According to r2SCAN+SOC, the neutral point defect v_Pd in tetragonal LuPd2Si2 (No. 139) (25-site supercell) has a density of states within about 0.4 eV of the Fermi level of 0.435 states/eV per atom.

At the N12 level, In6SeS (P2/m) shows a computed band gap of 0.00 eV.

At the PET-OMat-S (machine-learned potential) level, orthorhombic Y4Zr4BiSb3 (No. 38) shows a volume of 25.7 Å³/atom.

At the r2SCAN meta-GGA level, the (11-20) surface of Ti3VC2P2 (P3m1) (7.8 Å film) shows a work function of 4.24 eV.